Within ωB97M-V//r2SCAN+rVV10, CoCp2 adsorbed on hydroxylated wurtzite ZnO(0001), with 5.6 bridging OH per nm² (coverage 0.92 per nm², reacted: split into CoC5H5 (on O) and C5H5 (on Zn), 5 Co-C bonds opened) (remark: not checked against measurements; the slab has an unscreened polarization field; other products may be lower) is found to have an adsorption energy with surface reaction, referenced to the gas-phase molecule (exothermic negative) of -1.88 eV.
Within RPBE-D3//r2SCAN+rVV10, MoF6 on hydroxyl-covered β-Ga2O3(010), terminal OH density 5.8 nm⁻², bridging OH density 5.8 nm⁻² (coverage 0.73 per nm², reacted: split into MoOF5 (with O from the surface, on Ga) and F (on Ga), 1 Mo-F bond opened) (remark: not checked against measurements; other products may be lower) is found to have an adsorption energy with surface reaction, referenced to the gas-phase molecule (exothermic negative) of -0.86 eV.
Within r2SCAN+rVV10, O2 adsorbed on Ge(111), with one H on each top Ge atom (coverage 0.80 per nm², reacted: O2H (with H from the surface, on Ge)) (remark: not checked against measurements; other products may be lower) is found to have an adsorption energy with surface reaction, referenced to the gas-phase molecule (exothermic negative) of -1.56 eV.
Si2H6 adsorbed on Si(100)-(2×1) with one NH2 and one H per dimer, all NH2 on the same side of the row (coverage 0.85 per nm², reacted: split into SiNH5 (with NH2 from the surface, unbound) and SiH3 (on Si), 1 Si-Si bond opened) was studied in rev-vdW-DF2//r2SCAN+rVV10 (remark: not checked against measurements; other products may be lower), where its adsorption energy with surface reaction, referenced to the gas-phase molecule (exothermic negative) equals -0.60 eV.
Within HSE06-D3//r2SCAN+rVV10, InMe3 adsorbed on GaAs(100)-(2×2), ending in As-S pairs (coverage 0.78 per nm², reacted: split into InC2H6 (on As and S) and CH3 (on As), 1 In-C bond opened) (remark: not checked against measurements; other products may be lower) is found to have an adsorption energy with surface reaction, referenced to the gas-phase molecule (exothermic negative) of -2.19 eV.
CF3 adsorbed at the bare (-111) face of monoclinic ZrO2 (coverage 0.75 per nm², reacted: split into CF (on O) and 2 × F (on Zr), 2 C-F bonds opened) was studied in RPBE-D3//r2SCAN+rVV10 (remark: not checked against measurements; other products may be lower), where its adsorption energy with surface reaction, referenced to the gas-phase molecule (exothermic negative) equals -2.51 eV.
Within rev-vdW-DF2//r2SCAN+rVV10, atomic N adsorbed on α-cristobalite SiO2(101) with 4.9 NH2 per nm² (coverage 0.61 per nm², reacted: N2H2 (with NH2 from the surface, on Si)) (remark: not checked against measurements; the surface is metastable, as it has a lower form; other products may be lower) is found to have an adsorption energy with surface reaction, referenced to the gas-phase molecule (exothermic negative) of -2.79 eV.
Within RPBE-D3//r2SCAN+rVV10, SiH2Cl2 adsorbed on bare β-Si3N4(10-10) (coverage 0.76 per nm², reacted: split into SiH2Cl (on N) and Cl (on Si), 1 Si-Cl bond opened) (remark: not checked against measurements; other products may be lower) is found to have an adsorption energy with surface reaction, referenced to the gas-phase molecule (exothermic negative) of -3.81 eV.
Within rev-vdW-DF2, SiHMe3 adsorbed on bare Pd(111) (coverage 0.95 per nm², reacted: split into SiC3H9 (on Pd) and H (on Pd), 1 Si-H bond opened) (remark: the same calculation in r2SCAN+rVV10 missed its lab check; other products may be lower) is found to have an adsorption energy with surface reaction, referenced to the gas-phase molecule (exothermic negative) of -1.87 eV.
3MS on a bare Ni(111) slab (coverage 1.20 per nm², reacted: split into SiC3H9 (on Ni) and H (on Ni), 1 Si-H bond opened) was studied in r2SCAN+rVV10 (remark: this method missed its lab check; other products may be lower), where its adsorption energy with surface reaction, referenced to the gas-phase molecule (exothermic negative) equals -1.64 eV.
the PH3/RuO2(110) adsorption system with a bare substrate (coverage 0.85 per nm², reacted: split into PH2 (on O and Ru) and H (on Ru), 1 P-H bond opened) was studied in rev-vdW-DF2 (remark: the same calculation in r2SCAN+rVV10 missed its lab check; other products may be lower), where its adsorption energy with surface reaction, referenced to the gas-phase molecule (exothermic negative) equals -1.95 eV.
XeF2 on clean Cu(100) (coverage 0.99 per nm², reacted: split into Xe (on Cu) and 2 × F (on Cu), 2 Xe-F bonds opened) was studied in vdW-DF2 (remark: the same calculation in r2SCAN+rVV10 missed its lab check), where its adsorption energy with surface reaction, referenced to the gas-phase molecule (exothermic negative) equals -4.89 eV.
Hf(NMe2)4 adsorbed on fluorinated anatase TiO2(101), with 5.2 terminal F and 5.2 bridging F per nm² (coverage 0.86 per nm², reacted: its Hf on 2 F, rearranged, and in the adsorbate 1 N-N bond formed) was studied in rev-vdW-DF2//r2SCAN+rVV10 (remark: not checked against measurements; electrons probably enter the slab's conduction band, so it's sensitive to the cell and method; other products may be lower), where its adsorption energy with surface reaction, referenced to the gas-phase molecule (exothermic negative) equals -2.37 eV.
Within r2SCAN+rVV10, the RuO4/GaN(10-10) adsorption system with a bare substrate (coverage 1.01 per nm², reacted: split into RuO3 (on Ga and N) and O (on Ga), 1 Ru-O bond opened) (remark: not checked against measurements; other products may be lower) is found to have an adsorption energy with surface reaction, referenced to the gas-phase molecule (exothermic negative) of -2.34 eV.
acetic acid adsorbed on bare diamond(100), with symmetric dimers (2×1) (coverage 0.99 per nm², reacted: split into C2H3O2 (on C) and H (on C), 1 O-H bond opened) was studied in RPBE-D3//r2SCAN+rVV10 (remark: the same calculation in r2SCAN+rVV10 missed its lab check; other products may be lower), where its adsorption energy with surface reaction, referenced to the gas-phase molecule (exothermic negative) equals -3.96 eV.